PBEsol on HSE06 geometries run on c-In2O3, Ga–Mo defect pair (GaIn–MoIn), charge +1, spin 1, on the In site with 6 O at a mean 2.18 Å and the In site with 6 O at a mean 2.19 Å, about C1 symmetry, nucleus: In with 6 O at 2.11 to 2.28 Å, 3.38 Å from the atom with the most spin (remark: not a gapped ground state in this method; the isotropic part lacks core polarization) finished: Fermi contact hyperfine parameter a of ¹¹⁵In = 62.6 MHz, axial hyperfine parameter b for indium-115 (with A∥ = a + 2b) = 0.97 MHz